| Crystal | Case | Functional | Remark | Energy barrier for polarization reversal [meV per formula unit] | Energy of the switched state referenced to the as-built state, dopants staying on the same sites [meV per formula unit] | Ferroelectric polarization P_s along c, half of the total reversal 2P_s [μC cm⁻²] |
|---|---|---|---|---|---|---|
| polar orthorhombic ZrO₂ (space group 29) with cation-site Nd at 6.25% and compensating O vacancies on 1.56% of the O sublattice | (001) film at -2% biaxial strain, one quasi-random Zr30Nd2O63 cell, uniform polarization reversal with the polar and spacer layers swapping roles | GGA-PBEsol | not checked against measurements | 35.1 | 29.0 | 52.0 |